Calculated properties

## interstitial O near the SiO2/Al0.25Ga0.75N interfaces on both polar faces, 0.4 Å into the amorphous SiO2 from interface 2, the N face, (000-1), of Al0.25Ga0.75N against SiO2, bonded to 1 N + 1 Si at charge +1, bonded to 1 Al + 1 Ga + 1 Si at charge -2
HSE results
remark: one site in one model; includes a wider rearrangement of the stack; this method missed its lab check; includes rebonding
vertical trap level above E_V of Al0.25Ga0.75N, charge state +1 → 0: 2.32 eV
Franck-Condon relaxation energy in charge state 0 after the vertical transition from +1: 1.53 eV
total mass-weighted displacement, +1/0: 26.3 amu^½ Å